PbCdSSe (space group P-6m2), at 3 GPa / PET-OMAD-S+D3(BJ) (machine-learned potential) / volume 27.4 Å³ per atom
tetragonal Bi$_2$ScAlO$_6$ (space group No. 123) / DFT-PBEsol / volume 11.8 Å³ per atom